Crystal  Symmetry  System  Functional  Computed band gap [eV]  measured
Cd2HgMgTe4  P1  -  GW (G0W0@PBEsol)  1.13  -
Co₂Ni₃Cu intermetallic  P-3m1, no. 164  (0001)-oriented surface, 6.1 Å thick film  DFT-r2SCAN  0.00  -
BaCd  -  (110) film, about 9 Å thick, with Sr for the outermost Ba  DFT-HSE06  0.00  -
VCsSSe₂  P-1, no. 2  -  DFT-HSE06  1.00  -
SrCuAsF  P4/nmm  (101) surface, 11.0 Å film  DFT-HSE06  0.00  -
GaAlSb₂O₈  P2, no. 3  -  TASK  3.15  -
Li₂KAsBr₆  R-3, no. 148  -  HSE03  3.78  -
CaRhSn₂ intermetallic  Cmcm, no. 63  -  DFT-HSE06  0.00  -
Ca₅S₄Se  C2/m, no. 12  (100)-oriented surface, 11.6 Å thick film  DFT-HSE06  1.74  -
zirconium cobalt germanide ZrCoGe  Pnma, no. 62  (100)-oriented surface, 13.0 Å thick film  r²SCAN+rVV10  0.00  -
Sc₂SbTe  P4/mmm, no. 123  (110)-oriented surface, 14.5 Å thick film  DFT-PBEsol  0.00  -
calcium rhodium antimonide Ca₂Rh₂Sb  C2/c, no. 15  (100)-oriented surface, 14.4 Å thick film  HISS  0.00  -
Mg₆ZnIn₂ intermetallic  P-62m, no. 189  -  DFT-PBEsol  0.00  -
HfNb₂Sn intermetallic  P2₁/m, no. 11  -  DFT-HSE06  0.00  -
bismuth indium telluride Bi₃InTe₆  Cmc2₁, no. 36  -  DFT-HSE06  0.65  -
Fe6PdNi5  Cmmm  -  DFT-HSE06  0.00  -
Zr₂Sn intermetallic  Pnma, no. 62  (100)-oriented surface, 11.8 Å thick film  HISS  0.00  -
LaRh₂Zn₅ intermetallic  Immm, no. 71  (010)-oriented surface, 3.7 Å thick film  HSEsol  0.00  -
Ba₃Ca intermetallic  -  (110)-oriented film, thickness ≈ 14 Å, La substituted for the outermost Ba  vdW-DF3-opt1  0.00  -
Mg2Ga  P63/mmc  -  r²SCAN+D4  0.00  -
HgCu₂GeS₄  Fmm2, no. 42  -  DFT-HSE06  1.15  HgCu2GeS4 (high-temperature orthorhombic, Pmn21): band gap 1.6 eV
ruthenium monoboride  Immm, no. 71  (010)-oriented surface, 9.8 Å thick film  DFT-HSE06  0.00  -
CaCuO2  Cmcm  (001) surface, 5.7 Å film  DFT-HSE06  0.00  bulk CaCuO2 (P4/mmm): band gap 1.5 eV
ZnCd₂SeTe₂  Cmc2₁, no. 36  -  sX-LDA  1.40  -